DFT results

| Crystal | Space group | System | Functional | Remark | Result |
|---|---|---|---|---|---|
| W single atom + V_Se(top) in free-standing 1H-MoSe₂ monolayer | - | - | RPBE on r2SCAN+rVV10 geometries | the same calculation in r2SCAN+rVV10 missed its lab check | energy at the top of the pass-through barrier, relative to the atom far from the sheet -0.52 eV; transition-state energy for passing through the sheet, relative to an adatom on the pristine sheet 0.46 eV |
| diamond cubic silicon | - | Oᵢ–Al_Si center, most stable geometry for each charge state | DD-r2SCAN | - | lowest principal elastic dipole moment at charge +1 and EF = Ev (positive sign: defect expands the lattice) -9.1 eV; second-largest principal value of the elastic dipole tensor Pij at q = +1 with the Fermi level at the valence band edge (positive sign for expansion) 11.3 eV; maximum eigenvalue of the elastic dipole tensor Pij for q = +1 and EF = E_VBM (positive = expansive) 13.9 eV |
| HfO₂:Al (Pca2₁, 6.25% cation-site substitution, 1.56% of O sites vacant for charge balance) | - | (111) epitaxial film, biaxial strain of +2%, alloy modelled by one Hf₃₀Al₂O₆₃ SQS, spatially uniform switching via a tetragonal structure | r2SCAN+rVV10 | not checked against measurements; the tetragonal structure is distorted | polarization switching barrier 45.0 meV per formula unit; energy of the switched state relative to the initial state, with the dopant sites unchanged 37.1 meV per formula unit; Psp (half the switching charge along c) 35.3 μC/cm²; out-of-plane spontaneous polarization 20.1 μC/cm² |
| dissociative attachment of a free electron to SeOF (gas phase, products SeO⁻ and F) | - | - | CCSD(T)//ωB97X-D3(BJ) | not checked against measurements | thermochemical threshold at 0 K 1.99 eV |
| La on Hf's site in a stack of monoclinic HfO2(010) between W(110) electrodes with 5.6 more O per nm² | - | 10.6 Å from the electrode's outer plane at interface 2, in the monoclinic HfO2, at a site bonded to 7 O, 9.4×10¹³ per cm² | HSE06 | one site in one model; includes a wider rearrangement of the stack; a hybrid's energy for a metal is a doubtful reference; not checked against measurements | defect formation energy (DFE) at the electrode's EF, w.r.t. La(dhcp) and Hf(hcp) 1.21 eV |
| gaseous RhF3 | - | name: rhodium trifluoride | ωB97M-V without VV10//ωB97X-D3(BJ) | - | permanent electric dipole moment 2.44 D |
| cubic boron nitride | F-43m | v_N–As_N center, in the lowest-lying minimum on its diffusion path | PBEsol | not checked against measurements | relaxation volume for q = +1, EF at the VBM 11.2 Å3; defect relaxation volume in charge state +1 at EF = E_CBM 11.7 Å3 |
| Cu_5/ML-MoS₂ (ML = monolayer) | - | adsorbed without reacting with the surface | rev-vdW-DF2 | the same calculation in r2SCAN+rVV10 missed its lab check | energy of the heaped or upright form less the flat-lying form 0.00 eV |
| C-doped tetragonal ZrO₂ (P42/nmc) with 6.25% of the cation sites substituted | - | fully relaxed, single Zr₃₀C₂O₆₄ SQS | r²SCAN | the same calculation in r2SCAN+rVV10 missed its lab check; the tetragonal cell is distorted, and is tetragonal only on average | total energy difference with respect to the polar Pca2_1 polymorph 9.6 meV per formula unit |
| non-crystalline In–Ga–Zn oxide with [In]:[Ga]:[Zn] = 3:1:1 | - | O atom (of a hydroxyl; neighbours In at 2.27 Å (which has 6 O), In at 2.28 Å (6 O), In at 2.62 Å (6 O); H at 0.972 Å; 0.97 Å from the defect) at interstitial H (charge +1; as a hydroxyl; nearest metals In at 2.6 Å, In at 2.6 Å, In at 3.0 Å, Ga at 3.2 Å and In at 3.8 Å), broadening width 1 eV, energies corrected to reproduce the experimental peak in ZnO | r2SCAN with half a core hole | such values missed their lab check; a learned potential made the glass | photon energy at which the O K-edge absorption cross section first reaches 0.25 Mb 533.35 eV; absorption-weighted mean photon energy ⟨E⟩ at the O K edge from 528 to 548 eV 539.45 eV; O K-edge XAS peak position (1st of 3 peaks) 535.8 eV; energy of the 2nd of 3 peaks in the O K-edge XANES 538.8 eV; photon energy at the 3rd of 3 O K-edge absorption maxima 545.5 eV |
| SiF₃ adsorbed on the α-cristobalite SiO₂ (101) surface (4.9 single silanols nm⁻²) | - | intact molecule, surface coverage 0.61 nm^-2 | r2SCAN+rVV10 | at best metastable, as a reacted form is lower in r2SCAN+rVV10 | shortest bond from adsorbate Si to surface O 2.31 Å; shortest donor-H-to-acceptor distance in O-H···F hydrogen bonds from the surface 1.81 Å; largest adsorption-induced change in Si-F bond length 0.048 Å |
| Ir(111) surface reaction AlH(N(CH₃)₃) → AlH + N(CH₃)₃ (all species adsorbed) | - | - | harmonic transition-state theory on r2SCAN+rVV10//rev-vdW-DF2 | the same calculation in rev-vdW-DF2 missed its lab check on barriers; the barrier may be far too high, as the path may not begin at the reactant's lowest pose | log10(k_rev/s⁻¹) at 300 °C, per site at unit coverages 4.5 |